Simulation summary

| Crystal | Space group | Case | Theory | Remark | Result |
|---|---|---|---|---|---|
| In$_{4}$S$_{2}$SeTe | #160 | shear strain of +2.25% between the [1$\bar{1}$00] and [0001] directions | PBE+D3(BJ) | - | strain energy per atom 0.478 meV/atom; shear stress σ$_{s}$ 0.229 GPa |
| AlLaO$_{3}$ | #74 | +1% uniaxial deformation along [001] | PBEsol | doubtful | directionally averaged hole effective mass (harmonic mean) 1.553 m₀ |
| Ru$_{2}$TaTi | #123 | at 8 GPa | PBE | - | density of states within about 0.2 eV of the Fermi energy 0.773 states/eV per atom; mean carrier speed at the Fermi energy 3.143 10⁵ m/s |
| N$_{2}$OTi$_{2}$ | #36 | - | PBEsol | - | ε$_{s}$ 11.7 |